Computed values

With HISS, we obtain for an isolated sheet of CoC4N2H4Cl2 (space group Cmmm) (N = 3 layers) a largest local magnetic moment (spin contribution) of 2.691 μ_B. Calculations on the (11-20) surface of O3-NaCoO2 (space group R-3m) (8.7 Å film) with DFT-r2SCAN (remark: doubtful: the run may have ended in a false, metastable or unconverged electronic or spin state) yield a largest local magnetic moment (spin contribution) of 3.021 μ_B. Calculations on a W-for-Hf substitution in tetragonal SrHfO3 (space group I4/mcm) (1-in-6 replacement) with DFT-r2SCAN (remark: doubtful) yield a largest local magnetic moment (spin contribution) of 0.998 μ_B. Calculations on V3PtS7Te (space group R3m) with DFT-HSE06 yield a largest local magnetic moment (spin contribution) of 1.342 μ_B.